Crystal	Symmetry	System	Theory	Remark	Result
AsClSe	#156	+3% biaxial (0001) strain at constant perpendicular cell length	rVV10	-	calculated band gap 0.88 eV
As3Be2PSn2	#5	-	LDA	-	hole mass (harmonic mean over directions) 0.156 m_e
Ag2Al2La	#139	ε_biax = -0.75% in the (110) plane	PBEsol	without LO-TO splitting	top optical phonon 351 cm⁻¹
La3OZn	#221	at the lattice parameters of MgLa3O	PBEsol	without LO-TO splitting	top optical phonon 345 cm⁻¹